- AgHfPd2 [P4/mmm]: GGA-PBEsol formation enthalpy -0.45 eV per atom
- ScGa5N6 [P-4m2]: PET-OMat-S (machine-learned potential) formation enthalpy -0.68 eV per atom